r2SCAN run on aluminum arsenide, film, in (110) orientation,, thickness: approx. 12 Å finished: ionization energy = 5.6 eV
HSE06@PBE run on indium oxide in Pbcn, #60, (010) face, 8.4 Å thick finished: ionization energy = 7.6 eV [expt.: In2O3 (Ia-3): ionisation energy = 8.15 eV]